{"formula": "La substituting for Hf at the 180° domain wall on (010) in ferroelectric orthorhombic (Pca2_1) Hf0.5Zr0.5O2", "case": "with the tetragonal pattern kept and the polar layers in register, cations ordered in planes that alternate along c, at -2% biaxial strain across the polar axis, charge -1, defect at (0, 0, 0) of the non-polar parent's cell, one defect per 53 Å² of wall, wall moving with oxygen staying in its cation tetrahedron", "xc": "r2SCAN+rVV10", "remark": "not checked against measurements; the wall slides freely from some places; uncorrected for its images' field, which can attract the wall", "overall activation energy for the domain wall to cross the defect, easier direction [eV]": 0.520, "maximum cumulative energy rise as the domain wall passes the defect, harder direction [eV]": 0.668}